First-principles data

r²SCAN predicts that barium indium oxide (Ba2In2O5) (Ima2, No. 46) has a density ρ of 6.33 g/cc, a formation energy ΔE_cp relative to the most competing phases of 1 meV/atom and a cohesive energy of 4.88 eV/atom. r²SCAN gives V7O15 (P1) a density ρ of 3.18 g/cc, a formation energy ΔE_cp relative to the most competing phases of 38 meV/atom, a cohesive energy of 5.98 eV/atom and an electronic DOS g(E_F) of 0.14 per eV per atom. r2SCAN+U predicts that CrNpO6 (P4_2/m, No. 84) has a density ρ of 4.59 g/cc and a formation energy ΔE_cp relative to the most competing phases of -17 meV/atom. r2SCAN+rVV10 predicts that CuZn2GaTe4 (Pmn2_1, No. 31) has a density ρ of 5.84 g/cc, a formation energy ΔE_cp relative to the most competing phases of 12 meV/atom and a cohesive energy of 2.98 eV/atom.